r²SCAN+rVV10 predicts that CsLaCd₂Cl₈ (#2) has a quadrupole coupling size (La) of 39.8 MHz, a highest NQR line (La) of 8.25 MHz, a field gradient Vzz (Cd) of 5.56 ×10²¹ V/m² and a field gradient's asymmetry (Cd) of 0.72.
r²SCAN predicts that AuSn₂P (#160) has a mean Bader charge (Au) of -0.69 e, a mean Bader charge (Sn) of 0.81 e and a mean Bader charge (P) of -0.93 e.
r²SCAN gives Ti₆Fe₅Ni (#65) a mean Bader basin volume (Ti) of 9.9 Å³, a mean Bader basin volume (Fe) of 16.5 Å³ and a mean Bader basin volume (Ni) of 16.7 Å³.
r²SCAN gives BaSrRh₄Sn₂ (#187) a unscreened plasma energy of free electrons of 3.95 eV, a least unscreened plasma energy over polarisations of 1.54 eV, a lowest plasmon of 10.52 eV, a plasmonic quality −ε1/ε2 at 633 nm of 0.07, a sunlight absorbed by an opaque piece of 45 % and a daylight through a 10 nm film of 36 %.
r²SCAN+U predicts that manganese(III) oxide (#148) has an electron density of states mass of 8.0 m_e, an effective density of conduction states at 300 K of 5.6e+20 per cm³, a distance to the next conduction band of its spin of 0.05 eV, a hole mass of 3.9 m_e, a hole density of states mass of 9.2 m_e and an effective density of valence states at 300 K of 7e+20 per cm³.
r²SCAN+rVV10 gives Cs₂Ce₂CrSe₆ (#12) a field gradient Vzz (Cs) of -12.6 ×10²¹ V/m², a field gradient's asymmetry (Cs) of 0.21, a quadrupole coupling size (Cs) of 1.04 MHz, a highest NQR line (Cs) of 0.223 MHz, a field gradient Vzz (Cr) of -1.09 ×10²¹ V/m² and a field gradient's asymmetry (Cr) of 0.39.
r²SCAN predicts that Mg₂Sn₉O₁₃ (#12) has a states at the Fermi level of 0.044 per eV per atom.
r²SCAN gives W₅RhIr₆ (#71) a plasma frequency of 4.19 eV, a rms Fermi velocity of 4.54 ×10⁵ m/s, a resistivity times mean free path of 13.8 ×10⁻¹⁶ Ω m², a lowest plasma frequency of 3.61 eV, a highest plasma frequency of 5.10 eV and a resistivity times mean free path along best axis of 9.45 ×10⁻¹⁶ Ω m².
r²SCAN gives CaZr₃N₄ (#194) a states at the Fermi level per eV per atom of its element (Ca 3d) of 0.14, a states at the Fermi level per eV per atom of its element (Zr 4d) of 0.39 and a states at the Fermi level per eV per atom of its element (N 2p) of 0.073.
r²SCAN predicts that SrY₄Pd₅ (#123) has a plasma frequency of 5.05 eV, a rms Fermi velocity of 6.20 ×10⁵ m/s, a resistivity times mean free path of 12.6 ×10⁻¹⁶ Ω m², a lowest plasma frequency of 3.99 eV, a highest plasma frequency of 5.50 eV and a resistivity times mean free path along best axis of 11.0 ×10⁻¹⁶ Ω m².
r²SCAN predicts that Sc₂MnGeSi (#12) has a volume of 17.5 Å³ per atom.
r²SCAN gives SrPd₂Al₃ (#191) a resistivity times mean free path along worst axis of 20.6 ×10⁻¹⁶ Ω m².
r²SCAN+U predicts that Sr₂BiNiO₆ (#14) has a nearest neighbours (Ni–O) of 1.92 Å, a nearest neighbours (Bi–O) of 2.06 Å and a nearest neighbours (Sr–O) of 2.51 Å.
HSE06 gives Ra₂NF (#166) a calculated least direct gap of 1.75 eV, a calculated band gap with spin-orbit coupling of 1.61 eV and a calculated least direct gap with spin-orbit coupling of 1.68 eV.
r²SCAN predicts that ZnTiSiO₅ (#9) has an energy above hull of 52 meV/atom, a cohesive energy of 5.88 eV/atom and a density of 3.92 g/cm³.
r²SCAN gives Sr₈Ni (#225) a formation energy of 0.00 eV per atom.
r²SCAN predicts that K4EuSi3O9 (Ama2) has an other spins edge below the valence band top of 4.79 eV and an other spins edge above the conduction band bottom of 0.09 eV.
r²SCAN predicts that Ba₄IrGa₃ (#25) has a mean Bader charge (Ba) of 1.09 e, a mean Bader charge (Ir) of -1.74 e and a mean Bader charge (Ga) of -0.87 e.
r²SCAN predicts that IrSbS (Pca21) has an electron density of states mass of 0.68 m_e, an effective density of conduction states at 300 K of 1.4e+19 per cm³, a distance to the next conduction band of 0.50 eV, a hole mass of 0.72 m_e, a hole density of states mass of 1.9 m_e and an effective density of valence states at 300 K of 6.6e+19 per cm³.
r²SCAN+rVV10 gives BaCaGeSe₄ (#11) a volume of 28.4 Å³ per atom.
r²SCAN predicts that La6N3SeS2 (C2/m) has a colour CIELAB (L*) of 37, a colour CIELAB (a*) of 1, a colour CIELAB (b*) of -25 and a colour CIELAB (C*) of 25.
r²SCAN+rVV10 predicts that C₁₃H₁₆ClCuN₃O₃ (#2) has an energy above hull of 172 meV/atom, a cohesive energy of 4.77 eV/atom and a density of 1.76 g/cm³.
r²SCAN+rVV10 predicts that RbI₂Br (#8) has a nearest neighbours (I–Br) of 2.80 Å, a nearest neighbours (I–I) of 2.85 Å and a nearest neighbours (Rb–Br) of 3.44 Å.
r²SCAN+rVV10 gives C₂₆H₂₈CoN₄O₁₂ (#2) an energy above hull of 190 meV/atom, a cohesive energy of 4.97 eV/atom and a density of 1.59 g/cm³.